Computed values

1. an O vacancy with added 2 F near the interface of amorphous Al2O3 on amorphous InGaZnO4, 6.4 Å into the amorphous InGaZnO4 from interface 1: HSE (remark: one site in one model; the defect moves or rebonds away from this site; a lower structure may be missing; not checked against measurements) binding energy (positive if bound) relative to 2 separate atoms of interstitial F 6.3 Å into the amorphous InGaZnO4 (Fermi level at the VBM of amorphous InGaZnO4) 0.91 eV, binding energy (positive if bound) relative to 2 separate atoms of interstitial F 6.3 Å into the amorphous InGaZnO4 (Fermi level at mid-gap of amorphous InGaZnO4) 0.91 eV